DFT results

formula & system & functional & remark & shortest bond from adsorbate Cu to surface Al [Å] & shortest bond from adsorbate C to surface Al [Å] & Cu-P bond length within the adsorbate [Å] & longest C-P bond length within the adsorbate [Å] & longest Cu-C bond length within the adsorbate [Å] & longest C-C bond length within the adsorbate [Å] \\
\hline
Cu(P(CH3)3)Cp adsorbed on Al-terminated θ-CuAl2(001) precovered with 16.4 H per nm² & A = 1.83 nm² & rev-vdW-DF2 & may include a further rebuilding of the surface & 2.42 & 2.06 & 2.30 & 1.84 & 2.33 & 1.49 \\